First-principles data

MnSnS4 (P2/m), +3% shear strain between [010] and [001]
functional: vdW-DF-C09
net spin moment: 0.49 μ_B/atom

EuAgSeF (P4/nmm), +2% uniaxial strain along [110]
functional: r2SCAN+SOC
net spin moment: 1.74 μ_B/atom

tetragonal AlCo2Cu (I4/mmm)
functional: HSE06
remark: doubtful: the cell isn't fully relaxed
net spin moment: 0.97 μ_B/atom

hexagonal AuFeP2Sr2 (P-6m2)
functional: PBEsol+SOC
remark: not the ground state
net spin moment: 0.39 μ_B/atom

Mn3GaN (P4/mmm)
functional: HSE06
remark: not the ground state
net spin moment: 0.00 μ_B/atom

cubic CeHg4Sr3 (Im-3m)
functional: LDA
net spin moment: 0.13 μ_B/atom

tetragonal GeMn2Pt (P4/mmm)
functional: AM05
net spin moment: 1.30 μ_B/atom

RbNiPF6 (P3)
functional: r2SCAN
net spin moment: 0.22 μ_B/atom

BaCoAsO6 (P312), on the lattice of BaRhAsO6
functional: r2SCAN+rVV10
net spin moment: 0.22 μ_B/atom

Rb2MnCl4Br2 (I4/mmm), on the lattice of K2MnCl4Br2
functional: RS-DDH
net spin moment: 0.33 μ_B/atom

Li2TiCrS4 (P2/m)
functional: SCAN
net spin moment: 0.50 μ_B/atom

monoclinic CrF5Li2O (Cm)
functional: MVS
net spin moment: 0.11 μ_B/atom

Ba2RuAlO6 (Fm-3m)
functional: rSCAN
remark: not the ground state
net spin moment: 0.30 μ_B/atom

trigonal CaCo2O6 (P-31m), uniaxial strain ∥ [11-20]: +1.5%
functional: r2SCAN+rVV10
net spin moment: 0.44 μ_B/atom

tetragonal FeGa2Te4 (P-42m), uniaxial strain ∥ [001]: -1.2%
functional: TM
remark: not the ground state
net spin moment: 0.57 μ_B/atom

tetragonal CoCu2Ni (P4/mmm)
functional: LDA (VWN)
net spin moment: 0.55 μ_B/atom

hcp nickel
functional: WC
net spin moment: 0.63 μ_B/atom
observed: Ni (Fm-3m): saturation moment per atom = 0.6 μB (bulk value)

trigonal Mn2O6Ti (P-31m)
functional: HSE06
remark: not the ground state
net spin moment: 0.67 μ_B/atom

orthorhombic Fe3Ga (Immm), +2% strain along [010], no Poisson relaxation
functional: LDA
net spin moment: 1.34 μ_B/atom

rhombohedral AlCl6Ru (R-3m), uniaxial strain ∥ [0001]: +1%
functional: sX-LDA
remark: not the ground state
net spin moment: 0.00 μ_B/atom

CoZn2 (P-3m1)
functional: r2SCAN
net spin moment: 0.54 μ_B/atom

tetragonal Ge2LaMnPd (I-4m2), under an applied pressure of 10 GPa
functional: HSE06
net spin moment: 0.87 μ_B/atom

monoclinic Au10CrMo (C2/m)
functional: HSE06
net spin moment: 0.67 μ_B/atom

tetragonal EuLaPo2 (P4/mmm)
functional: HSEsol
net spin moment: 1.76 μ_B/atom

trigonal Se3Te3VZr2 (P3m1)
functional: rVV10
net spin moment: 0.13 μ_B/atom

AlB2-type chromium diboride, +0.75% [1-100]/[11-20] shear strain
functional: LAK
net spin moment: 0.72 μ_B/atom

RuPtCoNi5 (P4/mmm)
functional: HSE06
net spin moment: 1.19 μ_B/atom

tetragonal Fe5Ni (P4/mmm)
functional: HSE06
remark: not the ground state
net spin moment: 2.63 μ_B/atom

tetragonal CoFe3Mn2 (P4/mmm), under an applied pressure of 5 GPa
functional: r2SCAN
remark: doubtful
net spin moment: 0.68 μ_B/atom

A15 Fe (Pm-3n), +1.2% biaxial strain in the (001) plane
functional: PBEsol+SOC
remark: doubtful: the result may owe much to the strain of another method's geometry
net spin moment: 2.39 μ_B/atom
observed: unstrained Fe (bcc, Im-3m): saturation moment per atom = 2.2 μB

trigonal Ga2NiRh3 (P-3m1)
functional: rVV10
net spin moment: 0.23 μ_B/atom

monoclinic CoCu2Sc3 (P2/m)
functional: r2SCAN
net spin moment: 0.03 μ_B/atom